## BaAsF (Cmcm), (100) face, 8.9 Å film
MS-PBEl results
electron work function: 2.27 eV

## W2Ga2Al7, (010) film, about 12 Å thick (on the ordered crystal's own axes), with Pb for the outermost Ga
r2SCAN meta-GGA results
electron work function: 3.90 eV

## Ta<sub>5</sub>NbCd<sub>4</sub> (Cmmm)
MS-PBEl results
remark: doubtful: it includes the strain energy of another functional's geometry
heat of formation: 0.15 eV atom⁻¹

## TaTiNb<sub>4</sub>Ge<sub>4</sub> (P4/m)
r2SCAN meta-GGA results
average DOS within approximately ±0.4 eV of the Fermi level: 0.474 states/eV per atom
mixing energy relative to TiNb<sub>2</sub>Ge<sub>2</sub> and TaNb<sub>2</sub>Ge<sub>2</sub> in the P4/mbm structure: -3.223 meV atom⁻¹

## Pt<sub>2</sub>GeSi<sub>2</sub> (P2<sub>1</sub>/m)
r2SCAN meta-GGA results
average DOS within approximately ±0.2 eV of the Fermi level: 0.296 states/eV per atom

## BaAg<sub>4</sub>Zn<sub>4</sub> (I4/m), (101) face, 8.1 Å film
HSE06 hybrid DFT results
electron work function: 3.46 eV

## In<sub>6</sub>Te<sub>2</sub>Se<sub>3</sub>S (P3m1), In-site Sn (Sn<sub>In</sub>) (site 6 of 6), 1 in 18
PBEsol+D3 results
remark: doubtful
M<sub>tot</sub> per cell: 0.334 μB
maximum local spin moment: 0.062 μB

## Cr<sub>3</sub>AgO<sub>8</sub> (P-1)
mBEEF results
maximum local spin moment: 2.796 μB

## LiGeBiTe3 (P3m1), (11-20) surface, 4.3 Å film
LAK results
calculated lowest direct bandgap: 1.591 eV

## Rb2Ag2GeS4 (C2/c), As substituting for S (site 2 of 2), 1 in 16
DFT-LDA results
M<sub>tot</sub> per cell: 1 μB
maximum local spin moment: 0.564 μB

## Ni<sub>2</sub>ZnSn<sub>2</sub>Pb<sub>2</sub> (Cm)
r2SCAN meta-GGA results
density ρ: 9.552 g cm⁻³
mean nearest-neighbour (NN) spacing: 2.628 Å
average nearest-neighbor distance around Sn (CN = 4): 2.743 Å
average nearest-neighbor distance around Pb (CN = 4): 2.759 Å

## Sr<sub>2</sub>CaSnTe<sub>4</sub> (P2/m), neutral Sr vacancy (V<sub>Sr</sub>) (site 2 of 2), 32-atom cell
vdW-DF2 results
calculated largest gap near E<sub>F</sub>: 1.749 eV
calculated electronic gap between occupied and empty levels: 0.000 eV